First-principles data

RPBE predicts that Mo substituting for W at the (211) twin boundary in C11b WSi2 (one solute atom per 0.85 nm²) (remark: not checked against measurements) has a Δ(2γ_int) per solute atom in the Rice-Wang model, solute at its most stable site on either fracture surface (negative = embrittling) of -0.12 eV. r2SCAN on r2SCAN+rVV10 geometries gives a surface O atom (bonded to 2 Si, and to La of the adsorbate; 1.7 Å below the adsorbate-free surface's top heavy atom) beside the adsorbed product of the step O-La(C5H5)2* + O3 → O-La(C5H5)(C5H5O3)* (earlier: LaCp3 binds at O-H and loses Cp as CpH) on (101) surface of α-cristobalite SiO2 with a single-silanol density of 4.9 nm⁻² (coverage 0.61 per nm²) (remark: the product may have lower forms) a ground-state Bader charge of O of -1.63 e and a Bader atomic charge q(O) in the core-hole final state, hole charge counted of -0.92 e. harmonic transition-state theory on rev-vdW-DF2 predicts that the reaction Ru(cymene)(tmm)* + O* → Ru(cyclo[C(C(CH3)2)CHCHC(CH3)CHCH])(tmm)* + OH* on Ru(0001) precovered with 5.0 O per nm² (1.59 nm² cell, cymene: p-cymene, tmm: trimethylenemethane) (remark: this method missed its lab check on clean surfaces' barriers; may be too fast, as any rise to the separated fragments isn't counted) has a log10 of the site-normalized forward rate constant in s⁻¹ at unit coverages, 200 °C of -0.3, a log10 of the site-normalized forward rate constant in s⁻¹ at unit coverages, 300 °C of 2.3 and a log10 of the site-normalized forward rate constant in s⁻¹ at unit coverages, 400 °C of 4.2. RPBE-D3//r2SCAN+rVV10 predicts that MgCp2 adsorbed on GaN(0001), with NH2 on three in four of the top Ga atoms and NH3 on the rest (coverage 0.95 per nm², intact) (remark: not checked against measurements; the slab has an unscreened polarization field) has an E_slab+ads − E_slab − E_ads,free of -0.50 eV. r2SCAN+rVV10 gives a C atom (bonded to O and Mo; one of 4 alike) of intact adsorbed Mo(CO)6 on bare Cu2O(111) (coverage 0.81 per nm²) (remark: another termination may be more stable; the surface is metastable, as it has a lower form; partly dissociated, with a bond stretched by over 18%; includes a rearrangement of the slab; a bond of the surface opens) an interatomic distance between bonded C and O atoms of 1.14 Å, an interatomic distance between bonded C and Mo atoms of 2.06 Å and a height h above the top non-H atom of the adsorbate-free slab of 1.9 Å. LAK on r2SCAN geometries gives an O atom (bonded to 3 Ga at 1.86 to 2.01 Å) in amorphous form of Ga2O3 (defect-free, quenched sample 5) (remark: such values missed their lab check; a learned potential made the glass) a C_Q(¹⁷O) of 6.60 MHz. PBE0-D3(BJ)/SMD//B3LYP-D4 with 12 explicit outer waters predicts that the aqueous equilibrium [Zn(C2H7O7P2)(H2O)4]⁺ ⇌ [Zn(C2H6O7P2)(H2O)4] + H⁺ (ligand, in any protonation state: 1-hydroxyethane-1,1-diphosphonate) (remark: the same calculation in ωB97M-V/SMD missed its lab check; the method's mean absolute error on like measurements is 2.2 log units) has a pK_a at 25 °C of 0.4. r2SCAN ΔSCF on r2SCAN+rVV10 geometries predicts that an In atom (in C2H6In; bonded to 2 C, and to As of the surface) of the adsorbed product of the step InMe3 → InMe2* + Me* on bare InAs(110) (coverage 0.64 per nm²) (remark: its lab check passed, but had no case like this; its calibration, in a metal, may not carry over; the product may have lower forms) has an In 3d5/2 binding energy (referenced to the vacuum level of the adsorbate-free surface, calibrated to one measured line) of 449.63 eV. LAK on r2SCAN geometries gives an O atom (bonded to 2 In and 1 Ga at 1.81 to 2.10 Å) in a-InGaZnO4 cooled at a rate of 3 × 10¹² K/s (defect-free, quenched sample 6) (remark: such values missed their lab check; a learned potential made the glass) a C_Q(¹⁷O) of 5.55 MHz. transition-state theory on r2SCAN+rVV10 gives the reaction SiH4(g) → SiH3* + H* (dissociative adsorption) at the two atoms of one dimer (bare Ge and bare Ge) on clean Si(001)-(2×1) with the top three layers replaced by Ge (2.36 nm² cell) (remark: this method missed its lab check on barriers) a log10 of the surface reaction rate constant in s⁻¹, starting from the adsorbed state, at 800 °C of 9.1 and a log10 of the surface reaction rate constant in s⁻¹, starting from the adsorbed state, at 1000 °C of 9.5. r2SCAN+rVV10 on r2SCAN geometries gives an extra W atom in hydrogenated amorphous silicon carbide (SiC:H) with 42% H (mean over cells' lowest sites) (remark: not checked against measurements; the glass is a bond-switching model; an electronic state is unsure; inside a band) a double donor level (+1/+2) above Ev of -0.12 eV. r²SCAN gives a Zn atom (bonded to 4 O; 2.84 Å from the defect) at an O vacancy (charge +2; the missing O was bonded to 1 Ga and 3 Zn; nearest metals Zn at 2.0 Å, Zn at 2.5 Å, Zn at 2.8 Å, Zn at 2.8 Å and Ga at 3.0 Å) in amorphous In-Ga-Zn oxide (In:Ga:Zn = 1:3:6) (remark: such values missed their lab check; a learned potential made the glass; includes a lasting rearrangement of the glass) a nuclear quadrupole coupling constant C_Q of ⁶⁷Zn of -13.3 MHz and a quadrupolar asymmetry of 0.39.